## iron oxyfluoride (Pmc21)
r2SCAN+U results
E above hull: 4 meV/atom
calculated density: 4.58 g/cm3
experimental value: FeOF (rutile, P42/mnm): density 4.58 g/cm³ (X-ray density, X-ray cell)